r2SCAN meta-GGA gives CuS6ScTi2 [Cm] (no spin) a formation enthalpy of -1.48 eV atom⁻¹. r²SCANh predicts that Cd7CuGaMg23O32 [P1] has a theoretical bandgap energy of 1.65 eV. r2SCAN meta-GGA predicts that the CoFe2(11-20) surface [P-3m1] has a WF of 4.90 eV. HSE06 hybrid DFT predicts that KNbO6Te [Ima2] has an average volume per atom of 15.1 Å³/atom. r2SCAN meta-GGA predicts that the Au2Si2Sm(103) surface [I4/mmm] has a WF of 4.35 eV. r2SCAN meta-GGA gives MgO8Rh3Tl2 [P6_3/mmc] a shear elastic modulus of 35 GPa and a Young's modulus of 90 GPa. r²SCAN+rVV10 gives In6As2Se5S [Cm] an average volume per atom of 28.1 Å³/atom. r2SCAN meta-GGA gives AsGa36N35 [Pm] a theoretical density of 6.10 g/cc, an E_compound − E_competing phases of 41 meV/atom, an E_coh per atom of 4.39 eV atom⁻¹ and a N(E_F) of 0.01 per eV per atom. the study of a defect (r²SCAN+rVV10, against HSE06's band edges) gives H in an interstitial position in BiI3MgTe [P3m1] a formation energy of the defect with the Fermi level at mid-gap, under growth conditions that favour it of 2.01 eV. DFT (PBEsol) gives Nb7O20V [Immm] an average volume per atom of 13.8 Å³/atom. r²SCAN+rVV10 gives GdIn17As6Se36 [P1] a bulk modulus K of 25 GPa. r2SCAN meta-GGA gives IrTe2 [P-3m1] a bulk modulus K of 52 GPa. In the lab, IrTe2 (P-3m1) shows a bulk modulus of 126 GPa. HSE06 hybrid DFT predicts that AlAs4CdGaSn [I-4] has a theoretical bandgap energy of 0.76 eV. r2SCAN meta-GGA gives Al6Ba4O13 [I-43m] a formation enthalpy of -3.26 eV atom⁻¹. r2SCAN meta-GGA gives NScTa [P4/nmm] a shear elastic modulus of 107 GPa and a Young's modulus of 273 GPa. r²SCAN+rVV10 predicts that Br4PbRb2 [Pbam] has a theoretical bandgap energy of 3.16 eV. r2SCAN meta-GGA predicts that CLaRu2Si [Cmcm] has a formation enthalpy of -0.61 eV atom⁻¹. r2SCAN meta-GGA predicts that ordered Ba0.25Sr0.75BeF4 [P1] has a bulk modulus K of 63 GPa. r2SCAN meta-GGA predicts that MoN3W2 [P4mm] has a bulk modulus K of 360 GPa. r²SCAN+rVV10 gives 1T-PdTe2 a formation enthalpy of -0.35 eV atom⁻¹. In experiments on it, the formation enthalpy is -75.75 kJ/mol, or -0.2617 eV/atom (298.15 K, solution calorimetry). r2SCAN meta-GGA gives BeEu2Si3 [P6_3/mmc] an average volume per atom of 20.3 Å³/atom. r2SCAN meta-GGA predicts that B7HfPtTi3 [P-3m1] has an average volume per atom of 9.8 Å³/atom. r²SCAN+rVV10 gives Br2Ca3Si [I4/mmm] a theoretical bandgap energy of 0.00 eV. r²SCAN, against HSE06's band edges predicts that Mg substituting for Lu in Lu3S6Y [Fdd2] has a donor transition level below the conduction band minimum of 2.24 eV, an E_A − E_V of the dopant of 0.50 eV and a deepest defect level measured from the nearest band edge of 0.50 eV. r2SCAN meta-GGA predicts that the (111) surface of Rb2NaGaF6 [Fm-3m] has a γ_surf of 0.52 J m-2. HSE06 hybrid DFT gives YZr2VO8 [P2/c] a theoretical minimum vertical gap between the valence and conduction bands of 4.14 eV. r2SCAN meta-GGA gives MgWO4·H2O [Pnma] an average volume per atom of 11.8 Å³/atom. HSE06 hybrid DFT predicts that Ga4O9Sc2 [C2/m] has an E_compound − E_competing phases of 9 meV/atom. r²SCAN+U gives O24SrV6Y5 [I-4m2] a theoretical density of 4.13 g/cc, an E_compound − E_competing phases of 52 meV/atom and a N(E_F) of 0.32 per eV per atom. r2SCAN meta-GGA gives In2PdPt [Fm-3m] a theoretical density of 12.56 g/cc, an E_coh per atom of 4.19 eV atom⁻¹ and a N(E_F) of 0.31 per eV per atom. HSEsol gives N11Nd3Si6 [P4bm] (remark: 4f levels left out) a theoretical bandgap energy of 4.13 eV. r2SCAN meta-GGA predicts that Ca26GeS27 [Fm-3m] has a theoretical density of 2.65 g/cc, an E_compound − E_competing phases of 13 meV/atom and an E_coh per atom of 4.92 eV atom⁻¹.